Task: estimate the r2SCAN+D4 result for triclinic P₂SeSBr₄ (No. 1).
Answer: volume 32.7 Å³ per atom

Q: What does DFT-PBE give for monoclinic AgVO₃ (No. 15)?
A: The net magnetic moment is 0.00 μB per atom.

Task: estimate the DFT-PBE result for TiNb (Fd-3m) (no spin).
Answer: density 6.62 g/cm³, cohesive energy 6.09 eV/atom and states at Fermi level 2.11 per eV per atom

Task: estimate the r2SCAN+rVV10 result for orthorhombic Na₂NiO₂ (No. 71) (spin polarization neglected).
Answer: density 4.04 g/cm³ and cohesive energy 3.97 eV/atom

Task: estimate the r2SCAN+rVV10 result for La2C6Sb (R-3m).
Answer: formation energy -0.44 eV per atom

Q: What does HSEsol give for tetragonal ordered Na₀.₂₅Li₀.₇₅Cl (No. 121)?
A: The calculated band gap is 6.83 eV.

Q: What does DFT-PBE give for EuZnSi (P63/mmc)?
A: The net magnetic moment is 2.34 μB per atom.

Q: What does DFT-PBE give for hexagonal Ti₂W₃SiC₄ (No. 187)?
A: The density is 10.59 g/cm³, the energy above competing phases is 41 meV/atom, the cohesive energy is 7.58 eV/atom and the states at Fermi level is 0.37 per eV per atom.

Task: estimate the DFT-HSE06 result for cubic Cs₃YF₆ (No. 225).
Answer: formation energy -3.41 eV per atom

Task: estimate the DFT-HSE06 result for hexagonal RbZnAs (No. 187).
Answer: calculated least direct gap 1.04 eV

Q: What does DFT-r2SCAN give for RhSi (P4/mmm)?
A: The formation energy is -0.53 eV per atom.
As measured, RhSi (P213) has a formation enthalpy of -122.17 kJ/mol.

Task: estimate the DFT-r2SCAN result for tetragonal NbOsIr₂(111) (No. 123).
Answer: work function 5.05 eV